Calculated properties

r²SCAN+rVV10 gives a (010) film of FeTe2 (about 9 Å thick, with S for the outermost Te) (remark: doubtful) a net magnetic moment μ of 0.4 μB per atom.
PBEsol predicts that neutral V_S in Pb5S2Se3 in C2/m, no. 12 (pure-element reservoirs, 30-atom supercell) (remark: doubtful) has a ΔEf of 1.8 eV.
MS2 predicts that Na2Cs in P6_3/mmc, no. 194 (remark: doubtful: it includes the strain energy of another functional's geometry) has a ΔEf of 0.0 eV per atom.
PBE gives SnCaZn2Hf4O12 in Immm (remark: doubtful) a reciprocal of the direction-averaged inverse hole effective mass of 2.551 m₀.
RPBE gives Al_Si (next to 2 Ge, 3 Mo, 3 Si and 2 W) in MoW2Si4Ge2 in C2, no. 5 (on 1 of 12 sublattice sites) a calculated energy of the lowest unoccupied state relative to the highest occupied state of 0.000 eV.
LDA gives Hf_Sc (site 3 of 3) in Nb2Sc2BC in Cm, no. 8 (12.5% Hf substitution) a density of states N(E) averaged over approximately EF ± 0.4 eV of 0.617 states/eV per atom.
PBEsol predicts that VTiO4 in Cmmm, no. 65 has a cell length a of 6.440 Å, a b-axis lattice constant of 6.501 Å and a c lattice constant of 2.875 Å.
PBE predicts that HfZrTiGeO8 in I-4 has a speed of sound (shear waves, polycrystal) of 2.843 km/s and a Debye temperature derived from elastic moduli of 432.0 K.
PBEsol predicts that a (11-20)-oriented surface of Si3Ge2Sn in P3m1, no. 156 (slab thickness 4.0 Å, H-passivated) has a valence band maximum below the vacuum level of 5.0 eV.
r2SCAN gives the (11-20) surface of gamma-MoC in P-6m2 (8.7 Å film) a surface formation energy of 3.6 J m⁻².
PBEsol predicts that the (11-20) surface of CuPt-ordered InGaP2 in R3m (7.9 Å film) has a valence band maximum below the vacuum level of 5.1 eV.
PBEsol+D3 gives a (11-20) film of GaAlAs2 (about 10 Å thick ({110} on the underlying cubic axes)) a calculated VBM–CBM gap of 0.8 eV.
PBEsol predicts that MnFe3 in Pm-3m (remark: doubtful) has a speed of sound (shear waves, polycrystal) of 4.357 km/s, a Debye temperature derived from elastic moduli of 670.5 K and an ω_max(Γ) of the simulation cell of 206.0 cm^-1.
HSE06@PBE gives Ga3InSe4 in P3m1, no. 156 a calculated width of the largest electronic gap close to EF of 1.303 eV and a calculated energy of the lowest unoccupied state relative to the highest occupied state of 1.303 eV.
HSEsol gives a (001)-oriented surface of TiZrO4 in P2/c, no. 13 (10.3 Å thick layer) an electron affinity of 3.5 eV.
PBEsol gives a (11-20)-oriented surface of Ag3Pd in P-6m2, no. 187 (8.5 Å thick layer) a surface formation energy of 1.4 J m⁻².
vdW-DF2 predicts that a (001)-oriented surface of clinopyroxene MgGeO3 in C2/c, no. 15 (10.2 Å thick layer) (remark: doubtful: it includes the strain energy of another functional's geometry) has a surface formation energy of 1.2 J m⁻².
PBEsol predicts that CoMoTa2 in Fm-3m, no. 225 has an elastic constant C44 of 95.05 GPa and a maximum local spin moment of 0.874 Bohr magnetons.
LDA predicts that Sn2S3Se in P3m1, no. 156 has a calculated width of the largest electronic gap close to EF of 0.458 eV and a calculated energy of the lowest unoccupied state relative to the highest occupied state of 0.458 eV.
r2SCAN predicts that HgCd3SeS3 in Pm, no. 6 has a reciprocal of the direction-averaged inverse hole effective mass of 0.271 m₀.
PBE+D3(BJ) predicts that a freestanding sheet of HfSeTe in P3m1, no. 156 (1L nanosheet) has a mean distance to the closest neighbouring atom of 2.738 Å, a thickness between the outermost atoms of 3.362 Å and a cell length a of 3.818 Å.
PBE predicts that Ga4InAlSb6 in Cm, no. 8 has an energy relative to the composition-weighted average of InGa2Sb3 and AlGa2Sb3 in their Imm2 forms of 2.127 meV atom⁻¹.
PBEsol predicts that neutral V_Ga in CuAu-ordered AlGaN2 (32-site supercell) has a total spin moment per cell of 3.001 Bohr magnetons and a maximum local spin moment of 0.419 Bohr magnetons.
LDA gives a neutral Mo vacancy (next to 4 S and 2 Se) in Mo2S3Se in Pm (36-atom cell, from the pure elements) (remark: doubtful: it includes the strain energy of another functional's geometry) a ΔEf of 6.9 eV.